{"formula": "wurtz-kesterite Cu2ZnSiS4", "case": "+2.4% isotropic strain within the (100) plane", "xc": "DD-r2SCANH", "computed band gap [eV]": 3.09, "measured": "unstrained Cu2ZnSiS4 (wurtz-stannite, Pmn21): band gap 2.97 eV (300 K, indirect)"}